Ba3Pb6As4S15 in R3m by HSE06 → calculated bandgap energy 2.41 eV
BiGeAsO6 in R3 by HSE06 → calculated bandgap energy 4.34 eV
HgMoO4 in C2/c by HSE06 → calculated bandgap energy 3.44 eV
Li2CuCoO4 in R-3m by r²SCAN+U → calculated bandgap energy 1.06 eV
La4BiO4(SO4)(OH)S2 in Pm by r²SCAN → calculated bandgap energy 1.54 eV
LuPdAu in I4mm by r²SCAN → calculated bandgap energy 0.00 eV
CaRhH2 in P4/mmm by r²SCAN → calculated bandgap energy 0.00 eV
CsGaSe2-mC16 by G0W0 with spin-orbit coupling → calculated bandgap energy 4.35 eV